HfIr3 in Pm-3m; r²SCAN; mean energy of a set of vacancies 3.10 eV